First-principles data

At the r2SCAN+rVV10 level, a Ga atom (in CH3Ga; bonded to C, and to 2 N and Ga of the surface) of reacted GaMe3 (split into CH3Ga (on Ga and N) and 2 × CH3 (on Ga)) on clean (10-10) surface of GaN (at a coverage of 1.01/nm²) (remark: other products may be lower) shows a bond length Ga-C of 1.93 Å, a bond length Ga-N (to the surface) of 1.95 Å, a bond length Ga-Ga (to the surface) of 2.51 Å and a height above the adsorbate-free surface's top heavy atom of 1.4 Å.